Calculated properties

- clean β-Si3N4(10-10) surface, C atom (in C6H6N; bonded to N and 2 C) of reacted aniline (split into C6H6N (on Si) and H (on N)), coverage 0.76 per nm²: HSE06 ΔSCF on r2SCAN+rVV10 geometries (remark: not checked against measurements; other products may be lower; less sure, as electrons probably drifted into a level that the hole pulls down) C 1s BE shift from C bonded to N and 2 C in aniline vapor 1.14 eV